Calculated properties

Task: estimate the hybrid DFT (HSE06) result for CdIn2SeS3 in P1 (remark: doubtful: it includes the strain energy of another functional's geometry).
Answer: mixing enthalpy with respect to I-4 CdIn2Se4 and I-4 CdIn2S4 1.602 meV atom⁻¹